Simulation summary

Q: What does r²SCAN give for Ga4IrMg (C2/m)?
A: The unscreened plasma energy of the conduction electrons is 4.84 eV, the lowest principal unscreened plasma frequency is 3.00 eV, the energy of the lowest plasmon mode is 15.13 eV, the solar absorptivity of the opaque material is 38 %, the VLT (10 nm film) is 19 % and the spectral width of the hyperbolic regime is 0.00 eV.

Q: What does r²SCAN give for MgAu5Zn (P4/mmm)?
A: The unscreened plasma energy of the conduction electrons is 7.67 eV, the lowest principal unscreened plasma frequency is 7.16 eV, the LSPR quality factor −ε′/ε″ (λ = 633 nm) is 2.3, the solar absorptivity of the opaque material is 19 %, the VLT (10 nm film) is 41 % and the spectral width of the hyperbolic regime is 0.00 eV.

Task: estimate the r²SCAN result for InNi2Sc4Si4 (C2/m).
Answer: unscreened plasma energy of the conduction electrons 2.04 eV, lowest principal unscreened plasma frequency 1.56 eV, energy of the lowest plasmon mode 16.34 eV, solar absorptivity of the opaque material 48 %, VLT (10 nm film) 26 % and spectral width of the hyperbolic regime 0.00 eV

Q: What does r²SCAN give for NbPd4Zn5 (P4/mmm)?
A: The unscreened plasma energy of the conduction electrons is 5.23 eV, the lowest principal unscreened plasma frequency is 5.04 eV, the energy of the lowest plasmon mode is 12.68 eV, the LSPR quality factor −ε′/ε″ (λ = 633 nm) is 0.50, the solar absorptivity of the opaque material is 35 % and the VLT (10 nm film) is 31 %.

Q: What does r²SCAN give for Al4Ga2Sr3 (C2/m)?
A: The unscreened plasma energy of the conduction electrons is 2.54 eV, the lowest principal unscreened plasma frequency is 2.02 eV, the energy of the lowest plasmon mode is 11.99 eV, the solar absorptivity of the opaque material is 45 %, the VLT (10 nm film) is 17 % and the spectral width of the hyperbolic regime is 0.00 eV.

Q: What does r²SCAN give for InYZn (P63mc)?
A: The unscreened plasma energy of the conduction electrons is 2.36 eV, the lowest principal unscreened plasma frequency is 1.52 eV, the energy of the lowest plasmon mode is 12.85 eV, the LSPR quality factor −ε′/ε″ (λ = 633 nm) is 0.20, the solar absorptivity of the opaque material is 45 % and the VLT (10 nm film) is 27 %.

Q: What does r²SCAN give for InLa2Pt4Zn3 (P-4m2)?
A: The unscreened plasma energy of the conduction electrons is 4.34 eV, the lowest principal unscreened plasma frequency is 3.93 eV, the energy of the lowest plasmon mode is 11.18 eV, the LSPR quality factor −ε′/ε″ (λ = 633 nm) is 0.47, the solar absorptivity of the opaque material is 37 % and the VLT (10 nm film) is 37 %.

Task: estimate the r²SCAN result for AuCu15Pt4 (P4/mmm).
Answer: unscreened plasma energy of the conduction electrons 6.23 eV, lowest principal unscreened plasma frequency 6.06 eV, LSPR quality factor −ε′/ε″ (λ = 633 nm) 0.65, solar absorptivity of the opaque material 31 %, VLT (10 nm film) 27 % and spectral width of the hyperbolic regime 0.00 eV

Task: estimate the r²SCAN result for Ti3CoIr2 (P4/mmm).
Answer: unscreened plasma energy of the conduction electrons 3.91 eV, lowest principal unscreened plasma frequency 3.45 eV, energy of the lowest plasmon mode 13.96 eV, solar absorptivity of the opaque material 45 %, VLT (10 nm film) 18 % and spectral width of the hyperbolic regime 0.00 eV

Q: What does r²SCAN give for HfRhScZr (P4mm)?
A: The unscreened plasma energy of the conduction electrons is 3.86 eV, the lowest principal unscreened plasma frequency is 3.22 eV, the energy of the lowest plasmon mode is 9.00 eV, the LSPR quality factor −ε′/ε″ (λ = 633 nm) is 0.12, the solar absorptivity of the opaque material is 41 % and the VLT (10 nm film) is 26 %.

Task: estimate the r²SCAN result for Ta2VW (Fm-3m).
Answer: unscreened plasma energy of the conduction electrons 4.99 eV, energy of the lowest plasmon mode 15.02 eV, solar absorptivity of the opaque material 39 %, VLT (10 nm film) 25 % and absorptive part ε_2 of the interband dielectric function averaged from 800 to 2500 nm 46

Task: estimate the r2SCAN+rVV10 result for ScSe4Y2 (Imma).
Answer: unscreened plasma energy of the conduction electrons 3.43 eV, lowest principal unscreened plasma frequency 3.15 eV, energy of the lowest plasmon mode 1.32 eV, width of the transparent region above the plasmon frequency 0.14 eV, solar absorptivity of the opaque material 68 % and VLT (10 nm film) 82 %

Q: What does r2SCAN+rVV10 give for CaLa4S5 (I4/m)?
A: The unscreened plasma energy of the conduction electrons is 4.40 eV, the lowest principal unscreened plasma frequency is 4.10 eV, the energy of the lowest plasmon mode is 2.14 eV, the width of the transparent region above the plasmon frequency is 0.00 eV, the LSPR quality factor −ε′/ε″ (λ = 633 nm) is 0.98 and the solar absorptivity of the opaque material is 42 %.

Task: estimate the r²SCAN result for HfIr2SrTa (I-4m2).
Answer: unscreened plasma energy of the conduction electrons 3.10 eV, energy of the lowest plasmon mode 13.76 eV, solar absorptivity of the opaque material 51 %, VLT (10 nm film) 35 %, spectral width of the hyperbolic regime 0.00 eV and absorptive part ε_2 of the interband dielectric function averaged from 800 to 2500 nm 28

Q: What does r²SCAN give for CaPd4AlSn2 (R-3m)?
A: The unscreened plasma energy of the conduction electrons is 6.12 eV, the lowest principal unscreened plasma frequency is 4.92 eV, the energy of the lowest plasmon mode is 12.28 eV, the LSPR quality factor −ε′/ε″ (λ = 633 nm) is 0.60, the solar absorptivity of the opaque material is 34 % and the VLT (10 nm film) is 42 %.

Task: estimate the r²SCAN result for FeCo2 (Cmcm).
Answer: unscreened plasma energy of the conduction electrons 7.44 eV, lowest principal unscreened plasma frequency 7.16 eV, energy of the lowest plasmon mode 8.77 eV, LSPR quality factor −ε′/ε″ (λ = 633 nm) 0.14, solar absorptivity of the opaque material 33 % and VLT (10 nm film) 26 %